Simulation summary

formula	space group	theory	average volume per atom [Å^3/atom]
GeTe2	Pa-3	r2SCAN	31.2